First-principles data

At the r2SCAN+rVV10 level, an inhibitor layer of butanoic acid (bound by nPrCOOH → C4H7O* + O* + ½ H2) on clean W(110) (1.48 nm² cell) (remark: this method missed its lab check on layers' densities and losses; the first product reacted further) shows a reaction energy per molecule for raising the grafting density from 4 to 4.7 nm⁻² of -1.91 eV.
According to rev-vdW-DF2//r2SCAN+rVV10, an inhibitor layer of butyltrihydroxysilane (bound by Si(nBu)(OH)3 + OH* → SiC4H11O3* + H2O) on amorphous HfO$_{2}$ surface bearing 6.7 OH groups per nm² (1.19 nm² cell) (remark: r2SCAN+rVV10 missed its lab check on layers' densities and losses; one patch of a glass that a learned potential made; sensitive to the site; some protons have moved) has a reaction energy per molecule for raising the grafting density from 0 to 0.8 nm⁻² of -1.24 eV, a reaction energy per molecule for raising the grafting density from 0.8 to 1.7 nm⁻² of -1.12 eV, a reaction energy per molecule for raising the grafting density from 1.7 to 2.5 nm⁻² of -0.82 eV, a reaction energy per molecule for raising the grafting density from 2.5 to 3.3 nm⁻² of -0.87 eV, a reaction energy per molecule for raising the grafting density from 3.3 to 4.2 nm⁻² of -0.39 eV and a reaction energy per molecule for raising the grafting density from 4.2 to 5 nm⁻² of 0.15 eV.
At the BEEF-vdW on rev-vdW-DF2 geometries level, an ordered monolayer of the thiol C8H18S (R-SH → RS* + H*, R = octyl, H* on a surface anion) on bare rutile SnO2(110) (remark: not checked against measurements; sensitive to the slab's thickness; a small difference, which magnifies errors) shows a differential reaction energy per molecule from 2.33 to 3.11 molecules/nm² (negative = favorable) of -1.4 eV.
According to BEEF-vdW on rev-vdW-DF2 geometries, an ordered monolayer of the amine C8H19N (R-NH2 → RNH2*, R = octyl) on bare Cu(111) (remark: not checked against measurements; a small difference, which magnifies errors; at one density or more, not every molecule is bonded to the surface) has a differential reaction energy per molecule from 4.55 to 5.21 molecules/nm² (negative = favorable) of -1.1 eV.